At the r2SCAN level, an O_{N}-Ge_{Al} pair in 2H-AlN (charge -2) (remark: such values missed their lab check) shows an initial-state N 1s core-level shift (CLS) in binding energy vs. pristine bulk, mean over 2 atoms 2.7 Å from the defect centre of -1.42 eV, a N 1s binding energy shift relative to defect-free bulk in the initial-state approximation (single atom 3.2 Å from the defect centre) of -2.08 eV, an initial-state N 1s core-level shift (CLS) in binding energy vs. pristine bulk, mean over 2 atoms 3.7 Å from the defect centre of -0.66 eV, an initial-state N 1s core-level shift (CLS) in binding energy vs. pristine bulk, mean over 2 atoms 3.9 Å from the defect centre of -0.76 eV, a N 1s binding energy shift relative to defect-free bulk in the initial-state approximation (single atom 4.9 Å from the defect centre) of -1.26 eV and an initial-state N 1s core-level shift (CLS) in binding energy vs. pristine bulk, mean over 2 atoms 5.5 Å from the defect centre of -1.21 eV. At the r2SCAN level, Cd on Ga's site next to a vacancy of N in wurtzite GaN [P63mc] (charge 0) (remark: such values missed their lab check) shows an initial-state N 1s core-level shift (CLS) in binding energy vs. pristine bulk, mean over 3 atoms 2.7 Å from the defect centre of -0.54 eV, a N 1s binding energy shift relative to defect-free bulk in the initial-state approximation (single atom 3.1 Å from the defect centre) of 0.16 eV, an initial-state N 1s core-level shift (CLS) in binding energy vs. pristine bulk, mean over 3 atoms 3.3 Å from the defect centre of 0.18 eV, an initial-state N 1s core-level shift (CLS) in binding energy vs. pristine bulk, mean over 2 atoms 3.6 Å from the defect centre of 0.27 eV and an initial-state N 1s core-level shift (CLS) in binding energy vs. pristine bulk, mean over 2 atoms 3.8 Å from the defect centre of 0.24 eV.